First-principles data

BAlPSb (space group Fmm2, #42)
functional: PBEsol
ΔH_f: 0.06 eV atom⁻¹

Mo3Ru2Cu3 (space group R32, #155)
functional: HISS
electronic density of states near the Fermi level (within about 0.2 eV): 0.378 states/eV per atom
Hill-averaged shear modulus G_H: 83.43 GPa
Hill-averaged Young's modulus: 223.2 GPa
C11: 366.8 GPa
C12: 171.4 GPa
C13: 165.6 GPa

VW3S7Te (space group P3m1, #156)
functional: r2SCAN+D3(BJ)
C13: 10.40 GPa
C33: 53.64 GPa
C44: 15.75 GPa
maximum local spin moment: 0.949 Bohr magnetons
Hill-averaged Poisson ratio: 0.215

Sr3VN3 (space group Cmcm, #63)
functional: N12
electron effective mass m*: 1.12 mₑ